## In7P6Sb (Cm)
PBE0 results
calculated smallest direct gap: 1.467 eV

## Cs2InH5 (P4/mmm)
PBEsol results
volume: 20.9 Å³/atom

## Ga2Se2Te (I41md), -0.75% biaxial strain in the (001) plane
r2SCAN results
remark: doubtful
electron effective mass: 0.39 m0

## FeCo7 (#47)
MEAM (force field) results
remark: without LO-TO splitting
top zone-centre optical mode: 298 cm⁻¹

## Nb3GeO6 (P6322), +1.6% biaxial strain in the (0001) plane
PBEsol results
volume: 13.3 Å³/atom

## NbAg4 (#12)
PBEsol results
bulk modulus K: 143 GPa

## Co4Pt3 (#139)
MACE-MPA-0 (machine-learned potential) results
volume: 13.2 Å³/atom

## SmScP2 (#166)
MACE-MPA-0 (machine-learned potential) results
bulk modulus K: 89 GPa